Simulation summary

We ran HSE06+D3 on carbon diselenide [P4₂/mnm] (at p = 3 GPa) and found that its electron effective mass is 0.63 m_0.
We ran r²SCAN on Al6 As1 N4 P1 [P3m1] and found that its K_0 is 138 GPa.
We ran LDA on Al10 Nb1 Ru2 Ta1 Ti2 [I4/mmm] (remark: doubtful: it includes the strain energy of another functional's geometry) and found that its formation enthalpy is -0.3 eV per atom.
When AgGaSeSO8 [C2/m] (C2/m order with 100% unlike pairs) is calculated with r²SCAN, the 50th-percentile optical transition energy is 10.55 eV and the ΔE relative to the Cm configuration is -2.176 meV/atom.
When Rb3CrO8 [I-42m] is calculated with GGA-PBEsol, the total magnetic moment per atom is 0.1 μB/atom.
We ran HSE06@PBE on a sheet of BiOI and found that its calculated bandgap energy is 2.3 eV.
When O5 Se1 Sn1 [C2/c] (at p = 3 GPa) is calculated with GGA-PBEsol, the calculated bandgap energy is 1.9 eV.
When Os1 P1 Sb1 [Pmn2₁] is calculated with r²SCAN, the calculated smallest direct gap is 1.126 eV.
When Au1 Ni3 Sb1 Sn2 [Cm] (+1% (001) biaxial strain) is calculated with GGA-PBEsol, the DOS near E_F (about ±0.2 eV) is 0.473 states/eV per atom, the E_strained − E_unstrained is 1.677 meV/atom and the mean in-plane normal stress in the tension-positive convention is 1.614 GPa.
We ran SevenNet-0 (machine-learned potential) on NaLi2InF6 [R3] and found that its second-order elastic constant C44 is 15.25 GPa, its polycrystalline Poisson's ratio ν (Hill average) is 0.299, its longitudinal sound velocity v_l (polycrystalline) is 4.260 km s⁻¹, its polycrystalline shear wave velocity is 2.279 km s⁻¹ and its Debye temperature from elastic wave velocities is 327.4 K.
We ran PBEsol+SOC on Ga2 Pu1 [P6/mmm] and found that its total magnetic moment per atom is 1.6 μB/atom.
When Al1 N5 Sc4 [I4/m] is calculated with GGA-PBEsol, the mean atomic volume is 11 Å³ per atom.
We ran PBEsol+D3(BJ) on Cd4S2SeTe [P-4m2] (remark: doubtful: it includes the strain energy of another functional's geometry) and found that its formation enthalpy is -0.5 eV per atom.
When Fe2 La1 Pb1 [P6₃/mmc] is calculated with r²SCAN (remark: doubtful), the lowest zone-center optical phonon frequency (negative if imaginary) is -51.69 cm-1.
When Ag1 In2 Ni1 [P3m1] is calculated with GGA-PBEsol, the mean atomic volume is 19 Å³ per atom.
We ran HSE on Nb3 Ta2 Ti2 [R3̄m] and found that its DOS near E_F (about ±0.2 eV) is 1.149 states/eV per atom.